Simulation summary

Compound  Space group  System  Method  Result
orthorhombic intermetallic AgCu5  Pmmm  -  DFT-PBEsol  DOS within ~0.2 eV of EF 0.290 states/eV per atom
orthorhombic intermetallic Au3Cu  Cmmm  -  hybrid DFT (HSE06)  DOS within ~0.2 eV of EF 0.250 states/eV per atom; mean carrier speed at the Fermi energy 12.56 10⁵ m/s
orthorhombic Ge3Si3C2  Pmm2  -  N12  DOS within ~0.2 eV of EF 0.054 states/eV per atom
cubic ZrSi (zirconium silicide)  Fm-3m  -  DFT (r2SCAN)  DOS within ~0.2 eV of EF 0.222 states/eV per atom; mean carrier speed at the Fermi energy 4.641 10⁵ m/s; Hill shear modulus 49.99 GPa; VRH-averaged elastic modulus E 131.2 GPa; E − E(Cmcm) 229.5 meV atom⁻¹; Voigt-Reuss-Hill Poisson ratio ν_VRH 0.312
cubic Mo6ZnSi (molybdenum zinc silicide)  Pm-3  -  rev-vdW-DF2  DOS within ~0.2 eV of EF 0.446 states/eV per atom
tetragonal InGa2PBi2  I-4m2  -  r²SCAN+D3(BJ)  DOS within ~0.2 eV of EF 0.074 states/eV per atom
hexagonal HfZrGeN  P-6m2  -  LAK  DOS within ~0.2 eV of EF 0.358 states/eV per atom
rhombohedral AlPtS2 (aluminum platinum sulfide)  R-3m  -  hybrid DFT (HSE06)  DOS within ~0.2 eV of EF 0.282 states/eV per atom; mean carrier speed at the Fermi energy 5.553 10⁵ m/s
cubic intermetallic ScPtRhIn  F-43m  -  SCAN  DOS within ~0.2 eV of EF 0.688 states/eV per atom; mean carrier speed at the Fermi energy 4.802 10⁵ m/s
tetragonal intermetallic MgTaRh2  I4/mmm  -  rev-vdW-DF2  DOS within ~0.2 eV of EF 0.381 states/eV per atom; mean carrier speed at the Fermi energy 5.224 10⁵ m/s
ZrTa3Al2  Fmm2  on the lattice of ZrTa3Ga2  WC  DOS within ~0.2 eV of EF 0.481 states/eV per atom
tetragonal intermetallic Ta2NbRh  P4/mmm  -  vdW-DF-cx  DOS within ~0.2 eV of EF 0.751 states/eV per atom; mean carrier speed at the Fermi energy 4.048 10⁵ m/s
orthorhombic intermetallic NbRuMo2  Imm2  -  optB88-vdW  DOS within ~0.2 eV of EF 1.011 states/eV per atom; mean carrier speed at the Fermi energy 3.821 10⁵ m/s
Au2Ag3  R-3m  on the lattice of Ni2Ag3  DFT (r2SCAN)  DOS within ~0.2 eV of EF 0.234 states/eV per atom
rhombohedral intermetallic Hf2WAl3  R-3m  +1.5% uniaxial strain along [0001]  hybrid DFT (HSE06)  DOS within ~0.2 eV of EF 0.453 states/eV per atom; elastic strain energy 3.021 meV atom⁻¹; axial stress under uniaxial loading (tensile positive) 3.654 GPa
tetragonal intermetallic YZr2Au  P4mm  on the lattice of YZr2Ni  MS-PBEl  DOS within ~0.2 eV of EF 1.019 states/eV per atom; mean carrier speed at the Fermi energy 2.451 10⁵ m/s
SrCdSi  P63/mmc  -  optB86b-vdW  DOS within ~0.2 eV of EF 0.164 states/eV per atom
AgHg2AlO4  I-42m  -  DFT (r2SCAN)  DOS within ~0.2 eV of EF 0.256 states/eV per atom
RuB2-type OsB2  -  -  revTPSS  DOS within ~0.2 eV of EF 0.201 states/eV per atom
cubic Y2Pt6B (yttrium platinum boride)  Fm-3m  -  hybrid DFT (HSE06)  DOS within ~0.2 eV of EF 0.605 states/eV per atom
orthorhombic intermetallic MgAuZn  Imma  -  rSCAN  DOS within ~0.2 eV of EF 0.240 states/eV per atom
YScAsTe  R3m  -  LDA (VWN)  DOS within ~0.2 eV of EF 0.557 states/eV per atom; mean carrier speed at the Fermi energy 3.424 10⁵ m/s
orthorhombic intermetallic Ni4GaAlSn2  Pmmm  -  hybrid DFT (HSE06)  DOS within ~0.2 eV of EF 0.194 states/eV per atom
Ti3Ru  Pm-3n  -  DFT (LDA)  DOS within ~0.2 eV of EF 1.401 states/eV per atom